Simulation summary

amorphous HfO₂ with 6.7 OH/nm², reaction C2H5* → C2H4 + H* at a full inhibitor layer of iodoethane (bound by EtI → C2H5* + I*; 1.7 per nm²), 1.19 nm² cell by HSE06-D3(BJ)//r2SCAN+rVV10 (remark: r2SCAN+rVV10 missed its lab check on layers' densities and losses; one patch of a glass that a learned potential made) → Ea 2.23 eV, reaction energy excluding product desorption 1.12 eV, reaction energy to the separated products 1.66 eV, reaction energy for desorption of the gaseous product 0.55 eV
bare Ru(0001), surface Ru atom (bonded to 9 Ru, and to N of the adsorbate; level with the adsorbate-free surface's top heavy atom) beside intact adsorbed aniline, coverage 0.99 per nm² by r2SCAN ΔSCF on r2SCAN+rVV10 geometries (remark: its lab check passed, but had no case like this) → BE(Ru 3d5/2) relative to the Fermi edge with single-line experimental calibration 279.84 eV, Ru 3d5/2 binding energy shift relative to the substrate peak -0.15 eV, Ru 3d5/2 core-level shift excluding final-state screening, relative to the same line of the substrate -0.14 eV, final-state term of ΔEB(Ru 3d5/2) relative to the substrate peak -0.01 eV
gas-phase reaction Ge(NMe2)3(OiPr) → Ge(NMe2)3 + OiPr by a collision-limit estimate on CCSD(T)//PBE0-D3(BJ) (remark: not checked against measurements) → common logarithm of an upper bound on the high-pressure-limit rate constant in s⁻¹ at 200 °C -23.7, common logarithm of an upper bound on the high-pressure-limit rate constant in s⁻¹ at 300 °C -16.0, common logarithm of an upper bound on the high-pressure-limit rate constant in s⁻¹ at 400 °C -10.6
amorphous In-Ga-Zn-O (In:Ga:Zn = 1:4:1), O atom (bonded to 3 Ga; 3.35 Å from the defect) at an O vacancy (charge +2; the missing O was bonded to 3 Ga; nearest metals Ga at 2.0 Å, Ga at 2.1 Å, Ga at 2.2 Å, Ga at 2.9 Å and Ga at 3.5 Å) by HSE06 on r2SCAN geometries (remark: such values missed their lab check; a learned potential made the glass; includes a lasting rearrangement of the glass) → NQCC C_Q for ¹⁷O 4.08 MHz
PbS (space group Fm-3m), coherent twin boundary through the cations on (111) by DFT (r2SCAN) (remark: not checked against measurements) → fault energy per unit area 205 mJ/m²
gaseous Cu(O2CH)2⁺, singlet, cation of: bis(formato)copper by ωB97X-D3(BJ) → zero-point energy 1.332 eV
interstitial H in amorphous In-Zn-O with an In/Zn atomic ratio of 1/1, 162-atom sample no. 7 by HSE06 (relaxed in HSE06) (remark: a learned potential made the glass; not checked against measurements; the RPA puts such levels lower in energy) → level depth EC − ε(+1/-1) with each charge at its own most stable site (charge -1 limited to the hydride form) -1.13 eV, CTL (+1/-1) depth from the CBM, most stable site at each charge -0.91 eV
the gas-phase reaction ReH(CO)5 → ReH(CO)4 + CO by ωB97M-V//PBE0-D3(BJ) (remark: not checked against measurements) → DH_298 (bond dissociation enthalpy) 191.3 kJ/mol, reaction Gibbs free energy at 298 K and 1 bar 141 kJ/mol, reaction Gibbs free energy at 500 K and 1 bar 106 kJ/mol, reaction Gibbs free energy at 700 K and 1 bar 70 kJ/mol
phosphosilicate glass (PSG) with P:Si = 1:8 (Si₃₂P₄O₇₄ model), one HCl molecule by transition-state theory on r2SCAN on r2SCAN+rVV10 geometries (remark: not checked against measurements; the glass is a bond-switching model; for the intact gas, which may also react with the glass; uncertain by an order of magnitude or more; a real film may be far more permeable; in some cells a lower path may be missing) → base-10 logarithm of the dilute-gas permeability P in mol/(m s Pa) at 200 °C, median across 5 cells -30.4, base-10 logarithm of the dilute-gas permeability P in mol/(m s Pa) at 400 °C, median across 5 cells -25.7, base-10 logarithm of the dilute-gas permeability P in mol/(m s Pa) at 900 °C, median across 5 cells -21.0
beta-silicon carbide, sodium incorporated on the silicon sublattice (Na_{Si}), neutral, 3 unpaired electrons, 1e20 defects/cm³ by r2SCAN + T-matrix and Boltzmann transport (remark: this method missed its lab check; leaves out scattering by the defect's spin or reorientation; the change in the bonds probably reaches beyond the atoms calculated) → ⟨τph-def⁻¹⟩ at 2 THz 0.53 ns⁻¹, ⟨τph-def⁻¹⟩ at 3 THz 3.5 ns⁻¹, ⟨τph-def⁻¹⟩ at 4 THz 22 ns⁻¹, ⟨τph-def⁻¹⟩ at 6 THz 200 ns⁻¹, ⟨τph-def⁻¹⟩ at 8 THz 120 ns⁻¹, ⟨τph-def⁻¹⟩ at 12 THz 100 ns⁻¹
gaseous AlMe2(O2CH)⁺, doublet, cation of: (formato)dimethylaluminium by ωB97X-D3(BJ) → stockholder (Hirshfeld) charge on Al 0.70 e, Hirshfeld charge q of the least positively charged methyl ligand 0.01 e, highest signed partial charge on one Me ligand (Hirshfeld partitioning) 0.30 e, Hirshfeld charge on the formato ligand -0.01 e, Al Hirshfeld spin population 0.13, minimum Hirshfeld spin population on a single methyl ligand 0.15
dissociative ionization of gaseous RhI(CO)₃ into Rh(CO)₃ + I⁺ + 2 e⁻ by electron impact by PBE0-D3(BJ)//ωB97X-D3(BJ) (remark: not checked against measurements; includes a large, rough spin-orbit shift) → thermochemical onset at 0 K 13.09 eV
pre-reaction complex of the gas-phase oxidative addition Ru(C₆H₆) + H₂O → RuH(C₆H₆)(OH), triplet by PW6B95-D3(BJ)//ωB97X-D3(BJ) (ωB97X-V for some structures) (remark: not checked against measurements) → enthalpy at 298 K with respect to the infinitely separated reactants -43.3 kJ/mol
α-cristobalite SiO₂ cut along the (101) plane and hydroxylated to 4.9 Q³ Si–OH groups per nm², etch step (*O)2SnF2 + HF(g) + H2O(g) → (*O)SnF3···*OH + H2O(g) (HF adding across the Sn-O back bond, with H2O as the proton's relay; once the site has reacted with 1 HF; Sn in place of the reacting Si atom; the site also has a dative bond to *OH), 1.63 nm² cell by r2SCAN+rVV10 (remark: not checked against measurements; the product is barely a minimum) → reaction energy before product desorption (relative to isolated reactants) -1.51 eV, energy required to desorb the volatile reaction product 0.62 eV
Si₂₇C₁₈O₄₅H₅₄ supercell representing low-k OSG (SiCOH) with 2 terminal methyls per 3 Si, reaction Si-O + H2 → Si-H + H-O of one molecule with one Si-O bond, at one 1.61 Å bond picked as typical, with the attacked Si bonded to 4 O, and the leaving O to 2 Si at an angle of 145° to the bond by r2SCAN+rVV10 (remark: barely checked against measurements; the glass is a bond-switching model; probably about 0.2 eV too low, to judge by coupled cluster on molecules) → barrier height ΔE‡ relative to the infinitely separated molecule and glass 2.68 eV, transition-state energy above the molecule's lowest state beside the bond 2.77 eV
silicon, fluorine interstitial paired with arsenic on a lattice site (Fᵢ–As_{Si}), charge +1, spin 1/2, about Cs symmetry, nucleus: Si with 4 Si at 2.32 to 2.35 Å, 2.32 Å from the atom with the most spin, mean of 2 alike by r2SCAN on HSE06 geometries (remark: this charge is never the stable one; probably depends on the cell's size; the isotropic part lacks core polarization) → isotropic ²⁹Si hyperfine parameter A_iso -35.0 MHz, axial component b of the ²⁹Si hyperfine tensor (A∥ = a + 2b) -2.34 MHz